First-principles data

crystal	space group	case	functional	remark	result
WTiS3Se	P3m1	-	WC	-	average DOS within approximately ±0.2 eV of the Fermi level 0.280 states/eV per atom
RuPdNi2Ge4	Pm	-1.5% biaxial strain in the (001) plane	DFT-PBE	-	volume 14.8 A^3/atom
W2S3Te	P-3m1	P3m1 order with 5% unlike pairs	vdW-DF-cx	doubtful: the gap is so narrow that the bands may be inverted	hole conductivity effective mass (directional harmonic mean) 0.683 m_0
Ca2Bi2O5	P21/c	-	DFT-PBE	-	effective mass of electrons 0.88 m_0